We ran PBEsol on Ag2CoSn (P4/nmm, tetragonal) (+2.4% shear deformation between [001] and [110]) and found that its mean distance to the nearest neighbour is 2.673 Å, its shortest distance from Co to its first shell of neighbours is 2.564 Å and its longest distance from Co to its first shell of neighbours is 2.889 Å.